Calculated properties

DFT (r2SCAN) predicts that a TiSi/AlP(001) Schottky contact has an interface energy of 0.81 J/m².
DFT (r2SCAN) predicts that aluminum replacing silicon at the interface between NiSi(101) and Si(111) (1.95×10¹⁴ cm⁻²) (remark: an idealized interface; this method failed its lab check) has an electron barrier of 0.41 eV and a hole barrier of 0.37 eV.
DFT (r2SCAN) predicts that a TiAl2/H-terminated diamond(111) Schottky contact has an interface energy of 0.82 J/m².
DFT (r2SCAN) predicts that crystalline Pd on amorphous Al2O3 (remark: a learned potential made the glass) has a work function of the parted electrode of 5.143 eV and a unrelaxed work of separation of 0.981 J/m².
r²SCAN+rVV10 predicts that trigonal Tm2O2S(0001) covered by tetragonal CuMnAs(100) (remark: this method failed a lab check: work of separation) has a work of separation of 1.26 J/m².
DFT (r2SCAN) predicts that a LaPd5/AlGaN2(0001) Schottky contact has an interface energy of 0.98 J/m².
DFT (r2SCAN) gives crystalline IrNb on amorphous HfO2 with 2 O/nm² between them (remark: a learned potential made the glass) a work function of the parted electrode of 4.852 eV and a unrelaxed work of separation of 4.075 J/m².
r²SCAN+rVV10 with HSE06 band edges gives wurtz-stannite Cu2MgSiS4(010) grown on rhombohedral RbHoSe2(0001) (remark: 4f levels left out) a valence offset (film less substrate) of -2.91 eV and a conduction offset (film less substrate) of -2.36 eV.
DFT (r2SCAN) predicts that a Sb/ZnO(10-10) Schottky contact has an interface energy of 1.10 J/m².
r²SCAN+rVV10 with HSE06 band edges gives Cmcm HfSi2(021) on Cmcm InVO4(112) (remark: this method failed a lab check: a barrier's change between two metals on one substrate) an electron barrier of 1.06 eV and a hole barrier of 3.58 eV.
r²SCAN+rVV10 gives W(110)/Zr-terminated CaZrO3(010) (remark: this method failed a lab check: a work of adhesion's change between two substrates) a work of separation of 1.97 J/m², a work of adhesion (at most twice the metal's surface energy) of 1.97 J/m² and a contact angle of 120 degrees.
r²SCAN+rVV10 with HSE06 band edges gives cubic RbH(100) grown on orthorhombic GeS(100) a valence offset (film less substrate) of -0.62 eV and a conduction offset (film less substrate) of 1.59 eV.
DFT (r2SCAN) predicts that a Mo5Si3/c-BN(001) Schottky contact has an interface energy of 4.16 J/m².
r²SCAN+rVV10 with HSE06 band edges predicts that Pt(111)/LaPO4(001) has an electron barrier of 4.21 eV.
r²SCAN+rVV10 predicts that Pnma BaCu2Se2(001) on F-43m InAs(110) has a work of separation of 0.97 J/m², a shortest distance across of 2.33 Å and an interface dipole of 0.70 eV.
r²SCAN with HSE06 band edges predicts that a CaAu5/AlGaN2(0001) Schottky contact (remark: this method failed its lab check) has an electron barrier of 0.87 eV and a hole barrier of 3.32 eV.
r²SCAN+rVV10 with dielectric-dependent hybrid r²SCAN band edges predicts that chalcopyrite AgGaTe2(110) grown on tetragonal CdZnTe2(112) [zincblende (110)], lattice match 2 (remark: not checked against measurements) has a valence offset (film less substrate) of 0.30 eV and a conduction offset (film less substrate) of -0.35 eV.
r²SCAN with hybrid band edges predicts that a Mg0.5Ti0.5O1.29N0.14/SiGe3 stack (remark: a learned potential made the glass; this method failed its lab check) has an electron barrier of 1.401 eV and a hole barrier of 2.536 eV.
r²SCAN+rVV10 with HSE06 band edges gives monolayer ZrNCl on Co(10-10) (remark: this method failed a lab check: a barrier's change between two contacts, against spectra) an electron barrier of 0.137 eV and a hole barrier of 2.744 eV.
r²SCAN+rVV10 gives P-6m2 MoC(10-11) on R-3m RbNdSe2(0001) (remark: this method failed a lab check: work of separation) a work of separation of 0.29 J/m².
r²SCAN+rVV10 gives P63/mmc NiAs(10-10) on Ima2 Ca2Al2O5(010) (remark: this method failed a lab check: work of separation) a work of separation of 0.83 J/m².
DFT (r2SCAN) gives a LaRu2/SiGe(100) Schottky contact an interface energy of -0.87 J/m².
r²SCAN with HSE06 band edges predicts that the HfO2/Ru3Ta interface (remark: a learned potential made the glass; doubtful) has a hole barrier of 3.717 eV.
r²SCAN+rVV10 predicts that cubic GaP(110) covered by cubic CoSi(110) (remark: this method failed a lab check: work of separation) has a work of separation of 1.50 J/m².
r²SCAN+rVV10 gives NaTl-type LiGa(110) covered by cubic LaRu2(110) a work of separation of 2.61 J/m², a shortest distance across of 2.40 Å and a contact potential of 0.29 eV.
r²SCAN+rVV10 with HSE06 band edges gives trigonal CaCd2As2(0001) grown on tetragonal Rb2CaH4(001) a valence offset (film less substrate) of 3.24 eV and a conduction offset (film less substrate) of -0.28 eV.
DFT (r2SCAN) predicts that a MgZnO2/4H-SiC stack (remark: a learned potential made the glass) has an insulator density of 4.159 g/cm³ and an insulator's optical permittivity of 3.483.
r²SCAN+rVV10 with HSE06 band edges predicts that cubic Yb(110) on top of cubic GaN(110) (remark: this method failed a lab check: a barrier's change between two metals on one substrate) has an electron barrier of 1.25 eV and a hole barrier of 1.76 eV.
DFT (r2SCAN) gives a Zr0.3Si0.7O2/GaN stack (remark: a learned potential made the glass) an insulator density of 2.932 g/cm³ and an insulator's optical permittivity of 2.623.
r²SCAN with HSE06 band edges predicts that a Ru/ZnO(10-10) Schottky contact (remark: this method failed its lab check) has an electron barrier of 0.24 eV and a hole barrier of 2.26 eV. In experiments on Ru on ZnO, the Schottky barrier for electrons is 0.76 eV (epitaxial MBE film on sapphire).
HSE06+SOC gives a Ga0.25Al0.75N/Ga0.375Al0.625N heterostructure, pseudomorphic on AlN(0001) an electron barrier from the first layer into the second of -0.185 eV, a calculated first layer's gap of 5.042 eV and a calculated second layer's gap of 4.692 eV.
r²SCAN+rVV10 gives TiN(001) on HfSi(111) (FeB structure) a work of separation of 1.79 J/m², a work of adhesion (at most twice the metal's surface energy) of 1.79 J/m², a contact angle of 90 degrees and a spacing of 1.60 Å.